First-principles data

PET-MAD-S 1.6 (machine-learned potential) gives Cd3Zn3S2Se4 in No. 6 ((001) biaxial strain, ε∥ = +1.6%, ε⊥ = 0) a total energy per atom referenced to zero strain of 4.856 meV/atom and an average in-plane stress (tensile positive) of 1.921 GPa.
PET-OMat-S (machine-learned potential) gives CaRhCoP2 in No. 119 (under biaxial strain of +0.75% in the (100) plane) a total energy per atom referenced to zero strain of 1.144 meV/atom and an average in-plane stress (tensile positive) of 1.539 GPa.
PET-OMat-S (machine-learned potential) gives Sc2HfNiCu2Al3 in Amm2 (+3.6% biaxial strain in the (001) plane, other dimensions held) a total energy per atom referenced to zero strain of 28.71 meV/atom and an average in-plane stress (tensile positive) of 7.182 GPa.
r²SCAN+rVV10 gives NbMoTe4 in No. 164 (under biaxial strain of +2% in the (0001) plane) (remark: doubtful: two programs disagree under rev-vdW-DF2) a total energy per atom referenced to zero strain of 8.493 meV/atom.
r²SCAN predicts that high tridymite (SiO2) (sheared by +2.25% between the [11-20] and [0001] axes) has a total energy per atom referenced to zero strain of 1.360 meV/atom and a shearing stress of 1.109 GPa.
MEAM (force field) predicts that B20 PtAl in P213 (-2.4% uniaxial strain along [001]) has a total energy per atom referenced to zero strain of 7.916 meV/atom and a longitudinal stress in uniaxial tension (+) or compression (−) of -7.471 GPa.
GGA-PBEsol gives Nb3VO10 in No. 1 ((001) biaxial strain, ε∥ = +1.6%, ε⊥ = 0) a total energy per atom referenced to zero strain of 4.352 meV/atom and an average in-plane stress (tensile positive) of 3.976 GPa.
PET-OMat-S (machine-learned potential) predicts that LuSeO3F in No. 2 (under biaxial strain of -1.5% in the (001) plane) (remark: doubtful) has a total energy per atom referenced to zero strain of 4.084 meV/atom and an average in-plane stress (tensile positive) of -2.411 GPa.